First-principles data

crystal; space group; functional; bulk elastic modulus [GPa]
RuNiGaMg; Pmmm; PET-OMat-S (machine-learned potential); 143
Cd4Br3Cl5; Pm; HSE06+D3(BJ); 23
NaLiSnF6; P312, No. 149; PET-MAD-S 1.6 (machine-learned potential); 55
Ta2VC; P63/mmc; SevenNet-0 (machine-learned potential); 224